DFT results

Sn₂Ge₂Se₃Te (Pm), (001) in-plane biaxial strain of -0.75%; rev-vdW-DF2; a-axis length 4.598 Å; unit-cell edge length b 4.056 Å; lattice parameter c 11.45 Å; crystallographic density D_x 5.812 g cm⁻³; average nearest-neighbor distance 2.688 Å; shortest Ge–neighbor distance in the first coordination shell 2.594 Å
ZnMn₂Si₂ (Pmma); PBE; a-axis length 4.966 Å; unit-cell edge length b 3.968 Å; lattice parameter c 6.608 Å
GaAl₃P₃As (R3m), +3% [0001] uniaxial strain; PBEsol; a-axis length 3.876 Å; lattice parameter c 39.37 Å; crystallographic density D_x 3.098 g cm⁻³; average nearest-neighbor distance 2.393 Å; shortest P–neighbor distance in the first coordination shell 2.383 Å; largest P–ligand distance in the first coordination shell 2.409 Å
MnSb₂F₁₂, two-dimensional (2D) nanosheet, uniaxially strained in-plane by +0.75%, normal to a shortest lattice vector; r²SCAN; a-axis length 5.097 Å; unit-cell edge length b 5.571 Å; average nearest-neighbor distance 1.911 Å; height difference Δz between the highest and lowest atoms 7.370 Å; shortest Mn–neighbor distance in the first coordination shell 2.112 Å; largest Mn–ligand distance in the first coordination shell 2.120 Å
MnFe₂Al (I4/mmm), at a pressure of 12 GPa; PBEsol; a-axis length 3.898 Å; lattice parameter c 5.500 Å; crystallographic density D_x 7.694 g cm⁻³; average nearest-neighbor distance 2.385 Å; shortest Mn–neighbor distance in the first coordination shell 2.385 Å; largest Mn–ligand distance in the first coordination shell 2.385 Å
CdZn₂S₂Te (P3m1), (112̄0) in-plane biaxial strain of +0.5%; PBEsol; a-axis length 4.054 Å; lattice parameter c 20.24 Å; crystallographic density D_x 5.037 g cm⁻³; average nearest-neighbor distance 2.434 Å; shortest Cd–neighbor distance in the first coordination shell 2.510 Å; largest Cd–ligand distance in the first coordination shell 2.757 Å
Ba2FeNbO6 (Amm2), -1.6% biaxial strain in the (001) plane; PBE; a-axis length 8.287 Å; unit-cell edge length b 5.615 Å; lattice parameter c 5.754 Å; crystallographic density D_x 6.443 g cm⁻³; average nearest-neighbor distance 2.147 Å; shortest Nb–neighbor distance in the first coordination shell 1.965 Å
Cu₆STe₅ (Pmm2), (001) in-plane biaxial strain of +1.5%; PBE+D3(BJ); a-axis length 3.316 Å; unit-cell edge length b 3.970 Å; lattice parameter c 18.74 Å; crystallographic density D_x 7.079 g cm⁻³; average nearest-neighbor distance 2.518 Å; shortest Cu–neighbor distance in the first coordination shell 2.278 Å
SnGeSi₆ (Amm2), -0.8% [010] uniaxial strain; r²SCAN; a-axis length 3.961 Å; unit-cell edge length b 7.868 Å; lattice parameter c 11.26 Å; crystallographic density D_x 3.404 g cm⁻³; average nearest-neighbor distance 2.389 Å; shortest Sn–neighbor distance in the first coordination shell 2.515 Å
BST 50/50 (Imm2), (010) in-plane biaxial strain of +3.6%; PBE; a-axis length 5.899 Å; unit-cell edge length b 7.740 Å; lattice parameter c 5.939 Å; crystallographic density D_x 5.104 g cm⁻³; average nearest-neighbor distance 2.033 Å; shortest Ba–neighbor distance in the first coordination shell 2.765 Å
MgTiCo₆C₂ (P4/mmm); PBEsol; a-axis length 3.710 Å; lattice parameter c 7.456 Å; crystallographic density D_x 7.278 g cm⁻³; average nearest-neighbor distance 2.001 Å; shortest Ti–neighbor distance in the first coordination shell 2.552 Å; largest Ti–ligand distance in the first coordination shell 2.623 Å
In₂PSb (R3̄m), (0001) in-plane biaxial strain of +2%; PBEsol; a-axis length 4.010 Å; lattice parameter c 20.74 Å; crystallographic density D_x 6.596 g cm⁻³; average nearest-neighbor distance 2.823 Å; shortest P–neighbor distance in the first coordination shell 2.751 Å; largest P–ligand distance in the first coordination shell 2.751 Å
CdTi₄P₄S (I4/mmm), at a pressure of 4 GPa; PBEsol; a-axis length 8.468 Å; lattice parameter c 4.922 Å; crystallographic density D_x 4.327 g cm⁻³; average nearest-neighbor distance 2.387 Å; shortest S–neighbor distance in the first coordination shell 2.461 Å; largest S–ligand distance in the first coordination shell 2.589 Å
RuNi2Cu2 (C2/m), -3% biaxial strain in the (100) plane; PBEsol; a-axis length 7.939 Å; unit-cell edge length b 3.440 Å; lattice parameter c 5.490 Å; crystallographic density D_x 10.25 g cm⁻³; average nearest-neighbor distance 2.433 Å; shortest Ni–neighbor distance in the first coordination shell 2.430 Å
Cd₂HgS₂Se (P3m1), at a pressure of 1.5 GPa; PBE; a-axis length 4.236 Å; lattice parameter c 20.74 Å; crystallographic density D_x 5.859 g cm⁻³; average nearest-neighbor distance 2.582 Å; shortest Se–neighbor distance in the first coordination shell 2.631 Å; largest Se–ligand distance in the first coordination shell 2.665 Å
Si3GeSn2 (Imm2); r²SCAN; a-axis length 4.099 Å; unit-cell edge length b 4.129 Å; lattice parameter c 17.69 Å; crystallographic density D_x 4.374 g cm⁻³; average nearest-neighbor distance 2.481 Å